1. Ru (P63/mmc), Ge on Ru's site at the I2 stacking fault on (0001): DFT-r2SCAN (remark: this method missed its lab check; the reference site may not be converged) change in fault energy per 1% of sites, estimated for a dilute random solid solution -30.9 mJ/m²
2. cubic Pt (Fm-3m, No. 225), Ca on Pt's site at the intrinsic stacking fault on (111): DFT-r2SCAN (remark: this method missed its lab check) change in fault energy per 1% of sites, estimated for a dilute random solid solution -16.1 mJ/m²
3. cubic Al (Fm-3m, No. 225), Be on Al's site at the coherent twin boundary on (111): r2SCAN (VASP) (remark: this method missed its lab check) change in fault energy per 1% of sites, estimated for a dilute random solid solution 1.0 mJ/m²
4. cubic Au (Fm-3m, No. 225), Pd on Au's site at the coherent twin boundary on (111): r2SCAN (VASP) (remark: this method missed its lab check) change in fault energy per 1% of sites, estimated for a dilute random solid solution 1.2 mJ/m²
5. cubic Cu (Fm-3m, No. 225), Co on Cu's site at the extrinsic stacking fault on (111): DFT-r2SCAN (remark: this method missed its lab check) change in fault energy per 1% of sites, estimated for a dilute random solid solution 6.3 mJ/m²
6. cubic InSb (F-43m, No. 216), N on Sb's site at the intrinsic stacking fault on (111), in the q = 0 charge state: r2SCAN (VASP) (remark: not checked against measurements; the reference site may not be converged; no larger than its uncertainty) change in the fault energy per 1% of sites (of the Sb sites, estimated for a dilute random solution) -0.2 mJ/m²
7. hexagonal Hf (P63/mmc, No. 194), In on Hf's site at the I2 stacking fault on (0001): DFT-r2SCAN (remark: this method missed its lab check) change in fault energy per 1% of sites, estimated for a dilute random solid solution -24.7 mJ/m²
8. cubic Ir (Fm-3m, No. 225), Cr on Ir's site at the intrinsic stacking fault on (111): DFT-r2SCAN (remark: this method missed its lab check) change in fault energy per 1% of sites, estimated for a dilute random solid solution -13.2 mJ/m²
9. cubic Ag (Fm-3m, No. 225), Sb on Ag's site at the coherent twin boundary on (111): r2SCAN (VASP) (remark: this method missed its lab check) change in fault energy per 1% of sites, estimated for a dilute random solid solution -1.4 mJ/m²
10. GaAs (F-43m), B on Ga's site at the intrinsic stacking fault on (111), charge 0: r2SCAN (VASP) (remark: not checked against measurements; no larger than its uncertainty) change in the fault energy per 1% of sites (of the Ga sites, estimated for a dilute random solution) 0.1 mJ/m²